r2SCAN gives Ba2ZnGa2 intermetallic [C2/m, #12] a zz component of the Zn electric-field-gradient tensor in its principal axis system of -1.53 ×10²¹ V/m², an electric field gradient asymmetry η at the zinc nucleus of 0.66, a magnitude of e²qQ/h at the Zn site of 4.50 MHz and a highest nuclear quadrupole resonance frequency of zinc of 1.26 MHz.
r²SCAN+rVV10 predicts that YGaSnBr6 (yttrium gallium tin bromide) [P4_2nm, #102] has a zz component of the Sn electric-field-gradient tensor in its principal axis system of -2.23 ×10²¹ V/m² and an electric field gradient asymmetry η at the tin nucleus of 0.97.
r²SCAN+rVV10 gives Cs2Ce2TeS3 [P3m1, #156] a zz component of the Te electric-field-gradient tensor in its principal axis system of 3.46 ×10²¹ V/m² and an electric field gradient asymmetry η at the tellurium nucleus of 0.00.
r2SCAN predicts that Pt6CuSb [P4/mmm] has a zz component of the Cu electric-field-gradient tensor in its principal axis system of -0.18 ×10²¹ V/m², an electric field gradient asymmetry η at the copper nucleus of 0.00, a magnitude of e²qQ/h at the Cu site of 0.947 MHz, a highest nuclear quadrupole resonance frequency of copper of 0.474 MHz, a zz component of the Sb electric-field-gradient tensor in its principal axis system of 3.85 ×10²¹ V/m² and an electric field gradient asymmetry η at the antimony nucleus of 0.00.
r2SCAN gives Mg2NbPt9 intermetallic [P4/mmm, #123] a zz component of the Mg electric-field-gradient tensor in its principal axis system of 0.10 ×10²¹ V/m², an electric field gradient asymmetry η at the magnesium nucleus of 0.00, a magnitude of e²qQ/h at the Mg site of 0.465 MHz, a highest nuclear quadrupole resonance frequency of magnesium of 0.139 MHz, a zz component of the Nb electric-field-gradient tensor in its principal axis system of -0.86 ×10²¹ V/m² and an electric field gradient asymmetry η at the niobium nucleus of 0.00.
r2SCAN predicts that Ta2Sn [I4/mmm] has a zz component of the Ta electric-field-gradient tensor in its principal axis system of -12.7 ×10²¹ V/m², an electric field gradient asymmetry η at the tantalum nucleus of 0.00, a magnitude of e²qQ/h at the Ta site of 973 MHz, a highest nuclear quadrupole resonance frequency of tantalum of 209 MHz, a zz component of the Sn electric-field-gradient tensor in its principal axis system of -4.47 ×10²¹ V/m² and an electric field gradient asymmetry η at the tin nucleus of 0.00.
r²SCAN+rVV10 predicts that CaAgBiSe3 (calcium silver bismuth selenide) [P2_1/m, #11] has a zz component of the Bi electric-field-gradient tensor in its principal axis system of -12.1 ×10²¹ V/m², an electric field gradient asymmetry η at the bismuth nucleus of 0.29, a magnitude of e²qQ/h at the Bi site of 124 MHz and a highest nuclear quadrupole resonance frequency of bismuth of 20.5 MHz.
r²SCAN+rVV10 gives CuC10O2N2H8S2 [P-1, #2] a zz component of the S electric-field-gradient tensor in its principal axis system of 18.8 ×10²¹ V/m², an electric field gradient asymmetry η at the sulfur nucleus of 0.12, a magnitude of e²qQ/h at the S site of 31.6 MHz and a highest nuclear quadrupole resonance frequency of sulfur of 15.8 MHz.
r2SCAN gives MgMnFe2C (magnesium manganese iron carbide) [P4/mmm, #123] a zz component of the Mg electric-field-gradient tensor in its principal axis system of 0.15 ×10²¹ V/m², an electric field gradient asymmetry η at the magnesium nucleus of 0.23, a magnitude of e²qQ/h at the Mg site of 0.702 MHz, a highest nuclear quadrupole resonance frequency of magnesium of 0.208 MHz, a zz component of the Mn electric-field-gradient tensor in its principal axis system of -9.82 ×10²¹ V/m² and an electric field gradient asymmetry η at the manganese nucleus of 0.01.
r2SCAN gives Tl2Cr2SnS6 (thallium chromium tin sulfide) [P-31m, #162] a zz component of the Tl electric-field-gradient tensor in its principal axis system of -12.0 ×10²¹ V/m², an electric field gradient asymmetry η at the thallium nucleus of 0.01, a zz component of the Cr electric-field-gradient tensor in its principal axis system of 0.42 ×10²¹ V/m², an electric field gradient asymmetry η at the chromium nucleus of 0.50, a magnitude of e²qQ/h at the Cr site of 1.52 MHz and a highest nuclear quadrupole resonance frequency of chromium of 0.793 MHz.
r2SCAN gives Y2Pt3Si2 (yttrium platinum silicide) [Pbam, #55] a zz component of the Y electric-field-gradient tensor in its principal axis system of 3.81 ×10²¹ V/m², an electric field gradient asymmetry η at the yttrium nucleus of 0.94, a zz component of the Si electric-field-gradient tensor in its principal axis system of -1.95 ×10²¹ V/m² and an electric field gradient asymmetry η at the silicon nucleus of 0.74.
r2SCAN gives Hf2CrNi9 [P4/mmm] a zz component of the Cr electric-field-gradient tensor in its principal axis system of 0.35 ×10²¹ V/m², an electric field gradient asymmetry η at the chromium nucleus of 0.00, a magnitude of e²qQ/h at the Cr site of 1.28 MHz and a highest nuclear quadrupole resonance frequency of chromium of 0.641 MHz.